Simulation summary

We ran r2SCAN on HSE06 geometries on a magnesium–magnesium defect pair (Mg_B–Mg_B) in BN (F4̄3m) (charge -1, spin 1/2, about C2v symmetry, nucleus: B with 4 N at 1.51 to 1.58 Å, 2.95 Å from the atom with the most spin, mean of 4 alike) (remark: in a test radical the isotropic part was over 25% off the all-electron value) and found that its ¹¹B Fermi contact term A_iso is -5.70 MHz and its axial part b of the boron-11 hyperfine tensor (where A∥ = a + 2b) is 0.58 MHz.